First-principles data

compound  symmetry  case  method  result
Sc4N2Se3  C2/m, monoclinic  -  DFT (r2SCAN)  electron polaron mass 1.3 m_e
Cs3Al2Sb3  P21/m  Al on Sb's site, site 2e at 0.32 0.25 0.46  DD-RSH-CAM  transition level above valence band (-1/-2) 1.34 eV; transition level below conduction band (-1/-2) 0.11 eV